Calculated properties

At the r²SCAN+rVV10 level, rock salt ZnO with Se on 2.08% of the anion sites (Zn48O47Se periodic cell, no epitaxial constraint, relaxed lattice) shows a mean Bader charge of Zn of 1.32 e, a mean Bader charge of O of -1.33 e and a mean Bader charge of Se of -0.85 e.